First-principles data

Compound & Symmetry & Method & Density [g/cm³] & Energy above competing phases [meV/atom] & Cohesive energy [eV/atom] & States at Fermi level [per eV per atom] \\
\hline
HfTa$_4$Re$_5$ & No. 123 & DFT-r2SCAN & 18.55 & 3 & 8.08 & 0.52 \\